With transition-state theory on rev-vdW-DF2//r2SCAN+rVV10 (no better than guessing on published processes), we obtain for the initial uptake of tricarbonyl(trimethylenemethane)ruthenium after the inhibitor aniline (100 Pa; a full layer wherever it stays) on bare NiSi(010), in the setting Pnma, whose b is the shortest axis versus amorphous SiO2 with 4.1 OH per nm² (precursor at 10 Pa) (remark: this method missed its lab check on sticking probabilities; first steps on ideal surfaces, not a film's selectivity; one patch of a glass that a learned potential made; the limits are for a further step that takes 1 s or no time; the reference surface relaxed to a lower form; the slab has a lower form; this approach missed its lab check on selectivity; uptake on NiSi(010) is rough) a lower bound on log10 of the NiSi(010):SiO2 uptake-rate ratio at 150 °C of -16.5, a lower bound on log10 of the NiSi(010):SiO2 uptake-rate ratio at 250 °C of -16.3, a lower bound on log10 of the NiSi(010):SiO2 uptake-rate ratio at 350 °C of -15.9, an upper estimate of the log10 relative uptake rate, NiSi (010) versus SiO2, at 150 °C of -5.6, an upper estimate of the log10 relative uptake rate, NiSi (010) versus SiO2, at 250 °C of -2.5 and an upper estimate of the log10 relative uptake rate, NiSi (010) versus SiO2, at 350 °C of -0.3.